{"formula": "thermal ALD of Mo on Mo(110) from Mo(PF3)6, then CH3CH2I, then H2", "case": "doses: 10 Pa for 2 s then 100 Pa for 10 s then 100 Pa for 10 s, with 5 s purges", "xc": "a mean-field microkinetic model on optB88-vdW//rev-vdW-DF2 (worse than guessing on published processes)", "remark": "this model missed its lab check; no growth of Mo, with solid C favoured; that may be false, as this functional puts deposition too far uphill", "net Mo atom uptake per ALD cycle at 300 °C [atoms/nm²]": 0.00, "net Mo atom uptake per ALD cycle at 400 °C [atoms/nm²]": 0.00}